Crystal & Method & Remark & Shift in threshold voltage [V] & Added stack thickness Δt [Å] & Energy difference ΔE per cation relative to the parent oxide crystal [eV] \\
\hline
amorphous SiO2/HfO2 with an oxide layer of 50% B and 50% Na & r²SCAN & a learned potential made the glass & -0.982 & 1.83 & -0.779 \\
amorphous SiO$_2$–HfO$_2$ dielectric stack incorporating a layer of Dy–Y–O with cation fractions of 75% Dy and 25% Y & r²SCAN & a learned potential made the glass & -0.321 & 2.53 & -0.044 \\
amorphous SiO$_2$–HfO$_2$ dielectric stack incorporating a layer of Ba–La–O with cation fractions of 75% Ba and 25% La & r²SCAN & a learned potential made the glass & -1.27 & 3.08 & -1.21 \\
amorphous SiO$_2$–HfO$_2$ dielectric stack incorporating a layer of Lu–Sc–O with cation fractions of 50% Lu and 50% Sc & r²SCAN & a learned potential made the glass & -0.151 & 2.30 & 0.236 \\
amorphous SiO$_2$–HfO$_2$ dielectric stack incorporating a layer of Ba–Yb–O with cation fractions of 50% Ba and 50% Yb & r²SCAN & a learned potential made the glass & -0.922 & 2.78 & -0.804 \\
amorphous SiO$_2$–HfO$_2$ dielectric stack incorporating a layer of Ta–Ca–O with cation fractions of 75% Ta and 25% Ca & r²SCAN & a learned potential made the glass & -0.268 & 3.00 & -0.116 \\
amorphous SiO$_2$–HfO$_2$ dielectric stack incorporating a layer of Gd–Y–O with cation fractions of 75% Gd and 25% Y & r²SCAN & a learned potential made the glass & -0.462 & 2.65 & -0.105 \\
amorphous SiO$_2$–HfO$_2$ dielectric stack incorporating a layer of Te–Dy–O with cation fractions of 75% Te and 25% Dy & r²SCAN & a learned potential made the glass & -0.775 & 3.40 & -0.252 \\
amorphous SiO$_2$–HfO$_2$ dielectric stack incorporating a layer of Ti–Ge–O with cation fractions of 75% Ti and 25% Ge & r²SCAN & a learned potential made the glass & -0.078 & 2.52 & 0.253 \\
amorphous SiO$_2$–HfO$_2$ dielectric stack incorporating a layer of Mg–Ta–O with cation fractions of 50% Mg and 50% Ta & r²SCAN & a learned potential made the glass & -0.199 & 2.38 & 0.140 \\
amorphous SiO$_2$–HfO$_2$ dielectric stack incorporating a layer of Gd–Ta–O with cation fractions of 75% Gd and 25% Ta & r²SCAN & a learned potential made the glass & -0.300 & 2.84 & -0.118 \\
amorphous SiO$_2$–HfO$_2$ dielectric stack incorporating a layer of Sm–Dy–O with cation fractions of 75% Sm and 25% Dy & r²SCAN & a learned potential made the glass & -0.365 & 2.74 & -0.201 \\